First-principles data

Li3OCl in Pm-3m; r²SCAN; TDDFT absorption depth at 30.4 nm 61.7 nm; TDDFT absorption depth at 58.4 nm 13.5 nm; TD-DFT reflectivity R at λ = 30.4 nm 0.24 %; TD-DFT reflectivity R at λ = 58.4 nm 8.4 %; 1/e absorption depth at 30.4 nm normalised to that at 58.4 nm 4.6
FeIr in Pm-3m; r²SCAN; TDDFT absorption depth at 30.4 nm 14.2 nm; TDDFT absorption depth at 58.4 nm 5.5 nm; TD-DFT reflectivity R at λ = 30.4 nm 1.81 %; TD-DFT reflectivity R at λ = 58.4 nm 18.8 %
Ba3GeO in R-3c; r²SCAN; TDDFT absorption depth at 30.4 nm 56.3 nm; TDDFT absorption depth at 58.4 nm 10.2 nm; TD-DFT reflectivity R at λ = 30.4 nm 0.59 %; TD-DFT reflectivity R at λ = 58.4 nm 5.1 %
LiHCl2 in Pnnm; LDA; TDDFT absorption depth at 30.4 nm 333.8 nm; TDDFT absorption depth at 58.4 nm 11.9 nm; TD-DFT reflectivity R at λ = 30.4 nm 0.29 %; TD-DFT reflectivity R at λ = 58.4 nm 9.1 %; 1/e absorption depth at 30.4 nm normalised to that at 58.4 nm 28.1